First-principles data

| Compound | System | Theory | Remark | Spin-up minus spin-down s-electron count in the atomic PAW sphere [electrons] | p-orbital spin population in the atom's PAW sphere [electrons] | on-site d spin population (PAW sphere) [electrons] |
|---|---|---|---|---|---|---|
| InGaZnO<sub>4</sub> quenched into the amorphous state at 3 K ps⁻¹ | In atom (neighbours O at 2.07, 2.10, 2.11, 2.16 and 2.17 Å; nearest metal Zn at 3.01 Å; 4.92 Å from the defect) at an O vacancy (charge +1; the missing O was bonded to 2 In and 1 Ga; nearest metals Ga at 1.7 Å, In at 1.9 Å, In at 2.4 Å, Zn at 3.2 Å and Zn at 3.3 Å) | r²SCAN | a learned potential made the glass; this form is never the stable one in HSE06 | 0.001 | 0.003 | 0.002 |